Calculated properties

CeO₈Th₃ [No. 166] | r2SCAN meta-GGA | phonon thermal conductivity κph in the direction where it is highest, from the Boltzmann equation with r2SCAN at room temperature 10.47 W m-1 K-1
PbTi3O7 [P21/m] | r2SCAN meta-GGA | phonon thermal conductivity κph in the direction where it is highest, from the Boltzmann equation with r2SCAN at room temperature 4.14 W m-1 K-1
zinc-blende ZnSe [F-43m], temperature: 300 | r2SCAN meta-GGA | phonon thermal conductivity κph in the direction where it is highest, from the Boltzmann equation with r2SCAN at room temperature 19.66 W m-1 K-1 | mean κ_lat at room temperature with no phonon–isotope scattering (r2SCAN phonon BTE) 20.87 W m-1 K-1 | four-phonon scattering rate of heat-carrying phonons normalized to their total rate at room temperature (Boltzmann equation, r2SCAN functional) 16.3 % | κ-weighted median phonon MFP (r2SCAN, BTE, 300 K) 115.7 nm | κph,a (300 K, r2SCAN BTE) 19.66 W m-1 K-1 | b-axis κl at room temperature obtained by solving the BTE with the r²SCAN functional 19.66 W m-1 K-1; vs experimental value: thermal conductivity = 18 W/(m K) (300 K, CVD material)
wurtzite-derived Mg₂N₃P | r2SCAN+rVV10 | phonon thermal conductivity κph in the direction where it is highest, from the Boltzmann equation with r2SCAN at room temperature 32.26 W m-1 K-1
CuGeAsTe [Pca21], temperature: 300 | r2SCAN meta-GGA (remark: without scattering by electrons) | phonon thermal conductivity κph in the direction where it is highest, from the Boltzmann equation with r2SCAN at room temperature 7.31 W m-1 K-1 | mean κ_lat at room temperature with no phonon–isotope scattering (r2SCAN phonon BTE) 7.27 W m-1 K-1 | κph,a (300 K, r2SCAN BTE) 6.85 W m-1 K-1 | b-axis κl at room temperature obtained by solving the BTE with the r²SCAN functional 7.31 W m-1 K-1 | c-axis lattice thermal conductivity at room temperature from the Boltzmann transport equation with r2SCAN 7.27 W m-1 K-1
Na₂O₁₃Ti₆ [No. 12] | r2SCAN meta-GGA | phonon thermal conductivity κph in the direction where it is highest, from the Boltzmann equation with r2SCAN at room temperature 2.54 W m-1 K-1
HgTe₃Zn₂ [No. 9] | r2SCAN meta-GGA | phonon thermal conductivity κph in the direction where it is highest, from the Boltzmann equation with r2SCAN at room temperature 1.90 W m-1 K-1
In₂Te₈Zn₅ [No. 119] | r2SCAN+rVV10 | phonon thermal conductivity κph in the direction where it is highest, from the Boltzmann equation with r2SCAN at room temperature 4.58 W m-1 K-1